Calculated properties

When Sr₂CoGeO₆ (space group I4/mmm) is calculated with r2SCAN+U, the mass loss as O₂ in the first decomposition step is 1.3 %.

When Sr₃Cu₂O₆ (space group I4/mmm) is calculated with r²SCAN, the mass loss as O₂ in the first decomposition step is 2.2 %.